When the reaction Ga* + 3 F* + 2 HCOOH(g) → Ga vacancy + GaF(HCOO)2(g) + 2 HF(g) at a top Ga atom (originally bonded to 5 F) on amorphous GaF3 (1.39 nm² cell) is calculated with rev-vdW-DF2//r2SCAN+rVV10 (remark: r2SCAN+rVV10 missed its lab check on which materials etch; one site of one small amorphous model), the net reaction energy per atom removed is 1.99 eV.